[HSE06] cubic HfPdRuGa [F-43m]: computed electronic band gap = 0.0 eV